Calculated properties

Calculations on ZnO (zinc oxide) (ε_[0001] = +2%, uniaxial) with DFT (PBE) (remark: doubtful) yield a static dielectric constant of 11.3. Experimentally, unstrained ZnO (wurtzite, P63mc) has a static permittivity of 8.5 (298 K).
With DFT (PBE), we obtain for ordered Cd0.5Zn0.5Te (space group No. 156) (remark: doubtful) a static dielectric constant of 12.3.
With DFT (LDA), we obtain for Sn2ZrTiO4S2 (space group I4mm) (remark: doubtful) a static dielectric constant of 63.4.
Calculations on ordered Sn0.125Si0.875C (space group No. 156) with DFT (PBEsol) yield a static dielectric constant of 11.1.